{"formula": "magnesium oxide", "sg": "Fm-3m", "case": "O_i defect, charge -1, spin 1/2, about D3d symmetry, nucleus: Mg with 6 O at 1.85 to 2.25 Å, 1.85 Å from the atom with the most spin, mean of 6 alike", "xc": "r²SCAN on HSE06 geometries", "remark": "this charge is never the stable one; the isotropic part lacks core polarization", "²⁵Mg Fermi contact term a_iso [MHz]": 3.03, "magnesium-25 anisotropic HFCC b defined by A∥ = a_iso + 2b [MHz]": -0.20}
{"formula": "wurtzite AlN", "sg": "P63mc", "case": "Mg on Al's site, charge 0, spin 1/2, about C3v symmetry, nucleus: Mg with 4 N at 1.99 to 2.25 Å, part of the defect, 2.25 Å from the atom with the most spin", "xc": "r²SCAN on HSE06 geometries", "remark": "the isotropic part lacks core polarization", "²⁵Mg Fermi contact term a_iso [MHz]": 6.74, "magnesium-25 anisotropic HFCC b defined by A∥ = a_iso + 2b [MHz]": -1.47}
{"formula": "low quartz (silica)", "case": "(Mg_Si + N_O) complex, charge +1, spin 1, about C1 symmetry, nucleus: Mg with 4 O at 1.84 to 2.19 Å, part of the defect, 3.49 Å from the atom with the most spin", "xc": "HSE", "remark": "the isotropic part lacks core polarization", "²⁵Mg Fermi contact term a_iso [MHz]": 0.10, "magnesium-25 anisotropic HFCC b defined by A∥ = a_iso + 2b [MHz]": -0.10}